Calculated properties

crystal, symmetry, case, method, result
Pd3Pt5Si8, Pm, uniaxial strain ε = -2% along [001], PBEsol, longest center-to-vertex distance in the Pt coordination polyhedron 2.887 Å; average strain perpendicular to the loading direction 0.730 %
NiPt3GeSi3, Pm, at 4 GPa, PBEsol, longest center-to-vertex distance in the Pt coordination polyhedron 2.903 Å; (V − V0)/V0 -2.070 %
PtSi2C2Sn, Imm2, -, PBE, longest center-to-vertex distance in the Pt coordination polyhedron 2.387 Å
PtHfS4, P2/m, uniaxial strain ε = +1.6% along [001], PBE+D3(BJ), longest center-to-vertex distance in the Pt coordination polyhedron 2.446 Å; average strain perpendicular to the loading direction -0.384 %
orthorhombic PtSi, -, -2.25% (010) biaxial strain, r2SCAN, longest center-to-vertex distance in the Pt coordination polyhedron 2.906 Å; strain perpendicular to the (010) plane 2.523 %
PtIr7, Cmmm, +1.2% (010) biaxial strain, r2SCAN, longest center-to-vertex distance in the Pt coordination polyhedron 2.765 Å; strain perpendicular to the (010) plane -1.014 %
FeCoPtNi, Pmmm, -1% uniaxial strain along [010], PBEsol, longest center-to-vertex distance in the Pt coordination polyhedron 2.580 Å; average strain perpendicular to the loading direction 0.386 %
NiPdPtFe, Pmmm, uniaxial strain ε = +2% along [010], PBEsol, longest center-to-vertex distance in the Pt coordination polyhedron 2.708 Å; average strain perpendicular to the loading direction -0.709 %
Ti4PtSi3, Pm, +1.5% uniaxial strain along [001], PBE, longest center-to-vertex distance in the Pt coordination polyhedron 2.843 Å; average strain perpendicular to the loading direction -0.492 %
ordered PtGe0.25Si0.75, Pm, uniaxial strain ε = -0.5% along [010], PBE, longest center-to-vertex distance in the Pt coordination polyhedron 3.044 Å; average strain perpendicular to the loading direction 0.195 %
ordered Pt5TlAs0.5P0.5, Pmmm, uniaxial strain ε = -1.6% along [100], PBEsol, longest center-to-vertex distance in the Pt coordination polyhedron 2.964 Å; average strain perpendicular to the loading direction 0.683 %
HfPtSe4, P2/m, +0.8% biaxial strain in the (100) plane, PBE+D3(BJ), longest center-to-vertex distance in the Pt coordination polyhedron 2.582 Å; strain perpendicular to the (100) plane -0.751 %
NiPtCo, Imm2, -, PBE, longest center-to-vertex distance in the Pt coordination polyhedron 2.653 Å